{"compound": "GaAs (F-43m) with C on 3.7% of the As sites (8.1×10²⁰ cm⁻³)", "system": "periodic array of neutral dopants, at the undoped r2SCAN lattice, no spin-orbit coupling", "method": "r2SCAN", "remark": "not checked against measurements", "ΔE_C on doping, lowest sublevel of the split edge [eV]": -0.202, "spectral weight of the lowest CBM-derived level [%]": 79, "doping-induced energy shift of the second level from the bottom of the split CB edge manifold [eV]": 0.426, "spectral weight of the second-lowest level formed by splitting of the conduction band edge E_c [%]": 19}